r²SCAN gives an extra Ca atom in amorphous Si3N4 (charge +2, mean over cells' lowest sites) (remark: this method missed its lab check; a learned potential made the glass; the guest binds to a flaw of the glass in some cells) a NN distance around Ca of 2.25 Å. r²SCAN predicts that one additional Ca atom in an amorphous SiOₓ network with x = 1.5 (q = +2, average of the lowest-energy sites of the cells) (remark: this method missed its lab check; the glass is a bond-switching model) has a NN distance around Ca of 2.38 Å.